First-principles data

DFT-PBEsol predicts that Nb4Ta2CN2 [C2] (remark: doubtful: it includes the strain energy of another functional's geometry) has an energy of mixing from Ta6CN2 and Nb6CN2 in the P-31m structure of -4.149 meV/atom.